First-principles data

When Ni7Pt2Ca3 in R-3m is calculated with PBEsol, the unit-cell parameter a is 5.012 Å and the c lattice constant is 24.56 Å.